Calculations on Ta on Si's site in diamond cubic Si [Fd-3m] (charge 0, spin 1/2, about D2d symmetry, nucleus: Si with 4 Si at 2.35 to 2.36 Å, 3.9 Å from the atom with the most spin, mean of 8 alike) with PBEsol on HSE06 geometries yield a local spin population from Voronoi analysis of 0.013 electrons.
Calculations on an O–S defect pair (O_i–S_Ge) in Ge-I (at the experimental lattice parameters, charge state +2) with DFT (r2SCAN) (remark: such values missed their lab check; one k-point can split like atoms by about 0.3 eV) yield a germanium 2p initial-state core-level shift (CLS) in binding energy with respect to the pristine crystal, for the one atom with the highest value among 3 inequivalent types 3.6 Å from the center of the defect of 1.04 eV, a Ge 2p binding-energy shift from the defect-free crystal in the initial-state approximation (average of 2 atoms 4.0 Å from the defect center) of 0.17 eV, a Ge 2p EB(defective) − EB(pristine) in the initial-state picture for an atom 4.7 Å from the defect centre of 0.43 eV, a Ge 2p binding-energy shift from the defect-free crystal in the initial-state approximation (average of 2 atoms 4.8 Å from the defect center) of 0.46 eV, a Ge 2p EB(defective) − EB(pristine) in the initial-state picture for an atom 5.0 Å from the defect centre of 0.24 eV and a Ge 2p EB(defective) − EB(pristine) in the initial-state picture for an atom 5.3 Å from the defect centre of 0.38 eV.
Calculations on polar orthorhombic (Pca2_1) ZrO2, La on 6.25% of cation sites, Ce on 3.12% of cation sites, compensating O vacancies on 1.56% of O sites (fully relaxed, single Zr29La2CeO63 SQS) with DFT-PBEsol yield an orientationally averaged static dielectric constant, clamped cell of 28.7, an εaa(0) at fixed strain, a being the long axis of 24.1, a low-frequency dielectric constant along [010], clamped cell of 30.1 and an εcc(0) at fixed strain, c being the polar axis of 31.9.
With rev-vdW-DF2//r²SCAN+rVV10, we obtain for the ligand transfer O* + NbF5 → O-NbF4* + F*, which hands F to a top Mg atom (originally bonded to 5 O) on bare MgO(100) (1.41 nm² cell) (remark: not checked against measurements; a higher saddle may lie on the way; a lower path may exist; the saddle may be that of another motion) an E(TS) − E(adsorbed state) of 2.51 eV, a relative energy of the transition state, with the separated reactants as zero of -0.17 eV and an Eb,rev of 0.09 eV.
Calculations on an In atom (bonded to 6 O; 2.78 Å from the defect) at interstitial H (charge -1; as a hydroxyl; nearest metals In at 2.6 Å, In at 2.7 Å, In at 2.8 Å, In at 2.9 Å and In at 3.1 Å) in a-InGaO (In:Ga = 3:1) with LAK on r²SCAN geometries (remark: such values missed their lab check, which had only other elements; a learned potential made the glass; it may ionize in a larger cell; metals trap two of the electrons, and in HSE06 such forms are almost never as stable as charge +1; the sign means little, as η is near 1) yield a QCC C_Q for In-115 of 128 MHz.
Calculations on a Zn atom (bonded to 4 O; 3.16 Å from the defect) at an O vacancy (charge +2; the missing O was bonded to 2 In and 2 Zn; nearest metals In at 1.8 Å, Zn at 2.2 Å, Zn at 2.5 Å, In at 2.9 Å and Zn at 3.2 Å) in a-InZnO (In:Zn = 1:5) with DFT (r2SCAN) (remark: such values missed their lab check; a learned potential made the glass) yield a C_Q(⁶⁷Zn) of 16.4 MHz and a η (EFG) of 0.52.
Calculations on SiIOH_ads → SiOH_ads + I_ads on silicon-terminated tetragonal MoSi2(112) with harmonic transition-state theory on optB88-vdW//rev-vdW-DF2 (remark: the same calculation in rev-vdW-DF2 missed its lab check on barriers; the surface itself rearranges) yield a log10 of the reverse rate coefficient in s⁻¹ per surface site at 300 °C, for unit coverages of the reacting species of 9.8.
Calculations on the reaction Mo(C6H6)(CO)3* → Mo(cyclo[CCHCHCHCHCH])(CO)3* + H* on Mo(110) precovered with 11.4 O per nm² (1.75 nm² cell) with harmonic transition-state theory on r²SCAN+rVV10//rev-vdW-DF2 (remark: the same calculation in rev-vdW-DF2 missed its lab check on clean surfaces' barriers; the layer rearranges into a higher form than its reference, and a lower one may exist; the layer has a lower arrangement that the search missed) yield a log10 of the forward rate constant in s⁻¹ at 200 °C of -6.4, a log10 of the forward rate constant in s⁻¹ at 300 °C of -2.9 and a log10 of the forward rate constant in s⁻¹ at 400 °C of -0.5.
Calculations on Ti on Hf's site in monoclinic HfO2 [P21/c] (charge -2, spin 1, about C1 symmetry, nucleus: Hf with 7 O at 1.97 to 2.29 Å, 3.92 Å from the atom with the most spin) with r²SCAN on HSE06 geometries (remark: hardly checked against measurements for such a metal; the isotropic part lacks core polarization) yield an isotropic component of the ¹⁷⁷Hf hyperfine tensor of 1.92 MHz and a ¹⁷⁷Hf anisotropic hyperfine parameter b (A∥ = a + 2b) of -0.16 MHz.
Calculations on gaseous HCNH⁻ (singlet, anion of: iminomethyl radical) with ωB97X-D3(BJ) yield a harm. freq. (mode 1/6, ascending) of 1186 cm⁻¹, a harm. freq. (mode 2/6, ascending) of 1198 cm⁻¹, a harm. freq. (mode 3/6, ascending) of 1408 cm⁻¹, a harm. freq. (mode 4/6, ascending) of 1511 cm⁻¹, a harm. freq. (mode 5/6, ascending) of 2580 cm⁻¹ and a harm. freq. (mode 6/6, ascending) of 3306 cm⁻¹.
With transition-state theory on optB88-vdW//r²SCAN+rVV10, we obtain for Mo(CO)6 adsorbed on a full inhibitor layer of hexafluoroacetylacetone (enol) (bound by Hhfac + NH2* → C5HO2F6* + NH3; 1.7 per nm²) on amorphous Si3N4 with surface densities of 4.3 NH2 and 4.3 NH per nm² (in-plane cell area 1.16 nm², pressure of the gas 10 Pa) (remark: not checked against measurements; one patch of a glass that a learned potential made; the slab has a lower form; with estimated vibrations) a log₁₀ of the equilibrium fractional surface coverage of the undissociated molecule at 250 °C, reactions excluded of -7.1.
Calculations on the (21-30) 180° domain wall in wurtzite MgS (kinked IDB*, kink spacing 2½ cells, migrating by kink motion) with LDA on r²SCAN+rVV10 geometries (remark: not checked against measurements) yield an EDW of 102 mJ/m² and an areal energy barrier for rigid domain-wall motion by one step of 65.2 mJ/m².
Calculations on a Cl atom (bonded to Ti, and to Ir of the surface; one of 3 alike) of intact adsorbed TiCl4 on uncovered (111) face of iridium (surface coverage 0.98 nm⁻²) with r²SCAN ΔSCF on r²SCAN+rVV10 geometries (remark: not checked against measurements) yield a BE(Cl 2p3/2) + Φ(adsorbate-free surface) − BE(Cl 2p3/2, Cl bonded to Ti in TiCl4 gas) of -2.31 eV, an initial-state term of ΔEB(Cl 2p3/2) relative to Cl attached to Ti in TiCl4 gas, after adding the work function Φ of the adsorbate-free surface of 0.26 eV and an electronic relaxation part of the work-function-corrected chlorine 2p3/2 XPS shift vs. Cl attached to Ti in TiCl4 vapour (Φ of the adsorbate-free surface added) of -2.57 eV.
Calculations on the Al interstitial (Al_i) in wurtzite CdS with HSE06 + a hydrogenic model with r²SCAN's band mass (remark: a lower state may be missing; the guest may have taken a host atom's site; this method missed its lab check) yield a (+1/0) level relative to the valence band maximum of 2.20 eV and a (+1/0) level's depth below the conduction band minimum of 0.03 eV.
Calculations on the reaction Ti* + HCOOH(g) → Ti(HCOO)* + H* (on O) at a top Ti atom (originally bonded to 5 O) on TiO2 (rutile, P4₂/mnm, clean (110) surface) (1.15 nm² surface cell) with RPBE//r²SCAN+rVV10 (remark: not checked against measurements; sensitive to the slab's thickness) yield a reaction energy for uptake of the ligand of -0.80 eV.
With ωB97M-V/C-PCM//B3LYP-D4, we obtain for NH3-promoted Si–N hydrolysis of the silicon nitride model cluster Si(NHSiH3)2(OH)-NHSiH3 in water (plus 3 explicit H2O, etchant conc. 1 M, proceeding associatively) (remark: this method missed its lab check) a relative Gibbs energy of the pre-reactive complex (25 °C, separated reactants as zero) of 26.5 kJ mol⁻¹, a Gibbs free energy of the first transition state (Si-O bond formation) relative to the separated reactants at 25 °C of 61.7 kJ mol⁻¹, a free-energy difference at 25 °C (first intermediate, an adduct, minus separated reactants) of 61.1 kJ mol⁻¹, a free energy of the hydrogen-transfer transition state TS2 with respect to the isolated reactants at 25 °C of 66.8 kJ mol⁻¹, a ΔG(separated reactants → adduct Int2) at 25 °C of 69.3 kJ mol⁻¹ and a relative Gibbs energy of the third transition state (hydrogen transfer, 25 °C, separated reactants = 0) of 80.2 kJ mol⁻¹.